Simulation summary

Heusler SnFeCo2 (space group Fm-3m, No. 225) / r²SCAN / shear modulus 85 GPa / elastic modulus 221 GPa
Co16Si15As (space group R3) / r²SCAN / shear modulus 88 GPa / elastic modulus 232 GPa
GaCr2GeC (space group P-6m2, No. 187) / LDA / shear modulus 90 GPa / elastic modulus 232 GPa
AlN / LDA / shear modulus 124 GPa / elastic modulus 312 GPa [expt.: shear modulus = 126 GPa (ceramic, hot-pressed), Young's modulus = 345 GPa (hexagonal)]
Zr2CTe (space group P6_3/mmc, No. 194) / r²SCAN / shear modulus 96 GPa / elastic modulus 236 GPa
TaGaYBaN3 (space group Cmcm, No. 63) / r²SCAN / shear modulus 50 GPa / elastic modulus 129 GPa
PdMgEr (space group P-62m, No. 189) / r²SCAN / shear modulus 19 GPa / elastic modulus 53 GPa
Mg4Y4ON2Se5BrF (space group P-1, No. 2) / r2SCAN+rVV10 / shear modulus 47 GPa / elastic modulus 119 GPa
NbTa3 (space group Fm-3m, No. 225) / r2SCAN+rVV10 / shear modulus 58 GPa / elastic modulus 159 GPa
SnPBr (space group P4_1, No. 76) / PBEsol / shear modulus 11 GPa / elastic modulus 29 GPa
Be2Zr3Si2Sb2 (space group P-3m1, No. 164) / r²SCAN / shear modulus 86 GPa / elastic modulus 205 GPa
Hg2Ti4C3 (space group P-3m1, No. 164) / r²SCAN / shear modulus 69 GPa / elastic modulus 179 GPa
Ga3In2Na5O10 (space group I-4, No. 82) / r2SCAN+rVV10 / shear modulus 22 GPa / elastic modulus 59 GPa
bcc Fe (space group Im-3m, No. 229) / r²SCAN / shear modulus 66 GPa / elastic modulus 177 GPa [expt.: shear modulus = 81.6 GPa (293 K), Young's modulus = 200 GPa (α)]
Ca2Ba3As3 (space group P6_3/mcm, No. 193) / r2SCAN+rVV10 / shear modulus 19 GPa / elastic modulus 49 GPa
CsCuSiS3 (space group P21/c) / r2SCAN+rVV10 / shear modulus 6 GPa / elastic modulus 17 GPa
orthorhombic GeS (space group Pnma) / r2SCAN+rVV10 / shear modulus 26 GPa / elastic modulus 61 GPa
Mg5Al2Te4Se4 (space group I-4m2) / r2SCAN+rVV10 / shear modulus 15 GPa / elastic modulus 40 GPa
GaInN2 (space group Pna2_1, No. 33) / r²SCAN / shear modulus 80 GPa / elastic modulus 208 GPa
TaAlO4 (space group P-42_1m, No. 113) / r²SCAN / shear modulus 132 GPa / elastic modulus 334 GPa
Rb2SnP2 (space group Ibam) / r²SCAN / shear modulus 9 GPa / elastic modulus 23 GPa
TiTlLi2CsO4 (space group P-1, No. 2) / r2SCAN+rVV10 / shear modulus 18 GPa / elastic modulus 46 GPa
BePd5Mg4 (space group Cmmm, No. 65) / r²SCAN / shear modulus 28 GPa / elastic modulus 78 GPa
Mo3CuCsO10 (space group Pnma, No. 62) / r2SCAN+U / shear modulus 25 GPa / elastic modulus 64 GPa
ZnTi2Sb3 (space group P4_2/nmc, No. 137) / r²SCAN / shear modulus 60 GPa / elastic modulus 148 GPa
Nb7O8 (space group Cmmm, No. 65) / r²SCAN / shear modulus 124 GPa / elastic modulus 316 GPa
VCr2Li3O6 (space group C2/m, No. 12) / r2SCAN+U / shear modulus 82 GPa / elastic modulus 205 GPa
TlIn2Ga2O10As (space group R-3, No. 148) / r2SCAN+rVV10 / shear modulus 61 GPa / elastic modulus 162 GPa
In4TiSe2S6 (space group R3m) / r2SCAN+rVV10 / shear modulus 22 GPa / elastic modulus 59 GPa
VCo2B4 (space group Immm) / r²SCAN / shear modulus 212 GPa / elastic modulus 519 GPa
Sn5Nb16C12 (space group P-6m2, No. 187) / r2SCAN+rVV10 / shear modulus 110 GPa / elastic modulus 280 GPa
ZrTiCu2GeSi (space group I4mm) / r²SCAN / shear modulus 88 GPa / elastic modulus 221 GPa